Calculated properties

Within r2SCAN+rVV10, the reaction Mo(cht)(CO)3 → MoC10H8O3* (in which its C bonds to the surface's N; Mo(cht)(CO)3 = tricarbonyl(cycloheptatriene)molybdenum) on bare c-TaN(100) (distorted) (1.54 nm² cell) (remark: a structure isn't fully relaxed; the ideal slab's distortion is peculiar to this cell) is found to have a C–N separation at the saddle point for the bond that forms of 1.82 Å and a lower bound for the imaginary normal-mode frequency of the first-order saddle point of 496 cm^-1.